Compound & System & Functional & Remark & Shift of the electron barrier (positive if the effective work function rises) [eV] \\
\hline
TiN(001)/m-HfO2(010)/TiN(001) stack with 3.7 excess O nm⁻² and an interstitial N & 1.7 Å from the outermost electrode layer at interface 1, areal density 9.4×10¹³ cm⁻² & LAK & one site in one model; only its sign was checked against measurements & 0.04 \\